First-principles data

| Formula | Space group | Case | Functional | Remark | Formation energy with Fermi level in mid gap [eV] | Most stable charge with Fermi level in mid gap [e] |
|---|---|---|---|---|---|---|
| zinc-blende BP | F$\bar{4}$3m | Co interstitial, chemical potentials referenced to the elemental phases | rev-vdW-DF2 with HSE06 band edges | a lower state may be missing; not checked against measurements | 3.18 | 0.00 |